Computed values

Task: estimate the MACE-MPA-0 (machine-learned potential) result for ordered Hf0.25Zr0.75C in Cmmm.
Answer: cell volume per atom 13.1 Å3/atom

Task: estimate the SevenNet-0 (machine-learned potential) result for Fe2CoRhN in P4/mmm (2 + 2 superlattice).
Answer: cell volume per atom 11.2 Å3/atom

Q: What does MACE-MPA-0 (machine-learned potential) give for ScInB2O6 in R32 (2 + 2 superlattice)?
A: The cell volume per atom is 10.6 Å3/atom.

Task: estimate the DFT (PBE) result for CsLaHfZrO6 in Cm (1/1 superlattice).
Answer: cell volume per atom 14.8 Å3/atom